Simulation summary

trigonal CdCuO<sub>2</sub> (space group P3m1); PBE+U; electronic density of states near the Fermi level (within about 0.4 eV): 0.412 states/eV per atom; near-E<sub>F</sub> spin polarization: -60.90 %; maximum local spin moment: 0.658 μ_B
SnPtS<sub>4</sub>, ultrathin sheet; PBE; calculated E<sub>g</sub>: 1.2 eV
GeSiO4 (space group P-421m), (100) surface, 8.6 Å film; LDA; E<sub>surf</sub>: 1.5 J m⁻²
rhombohedral GeCrTe<sub>3</sub> (space group R-3), ultrathin sheet, layer number N = 1; r²SCAN; harmonic mean of the directional hole effective masses: 0.204 m0; maximum local spin moment: 3.272 μ_B
ZrMo2N3 (space group P6322); LDA; E<sub>form</sub>: -1.2 eV/atom
monoclinic ordered In<sub>0.875</sub>Al<sub>0.125</sub>As<sub>0.75</sub>Sb<sub>0.25</sub> (space group Pm), neutral In vacancy defect (VIn) (site 1 of 7), 32-atom cell, chemical potentials of the pure elements; PET-MAD-S 1.6 (machine-learned potential); defect formation enthalpy ΔH<sub>f</sub>: 3.6 eV
trigonal VSe<sub>2</sub> (space group P-3m1), ultrathin sheet, 2 monolayers; vdW-DF-cx (remark: not the ground state); electronic density of states near the Fermi level (within about 0.2 eV): 0.772 states/eV per atom; near-E<sub>F</sub> spin polarization: -2.84 %; maximum local spin moment: 0.159 μ_B
hcp Pb, (0001) surface, 14.6 Å thick film; LDA; E<sub>surf</sub>: 0.5 J m⁻²; vs measured: Pb (fcc, Fm-3m): mean surface energy 0.56 J/m²
orthorhombic Ta<sub>3</sub>CN<sub>2</sub> (space group Amm2), (010) surface, 13.5 Å thick film; r²SCAN; E<sub>surf</sub>: 3.6 J m⁻²
trigonal MgCdZnO<sub>3</sub> (space group P3m1), neutral Cd vacancy defect (VCd), 24-atom simulation cell; r2SCAN+D4; total magnetic moment per cell: 2 μ_B; maximum local spin moment: 0.267 μ_B
pyrite-type CdS<sub>2</sub>, (001) surface, 12.6 Å thick film; PBE; E<sub>surf</sub>: 0.2 J m⁻²
monoclinic Ni<sub>3</sub>In<sub>2</sub>Bi<sub>2</sub> (space group C2/m); r²SCAN; electronic density of states near the Fermi level (within about 0.2 eV): 0.498 states/eV per atom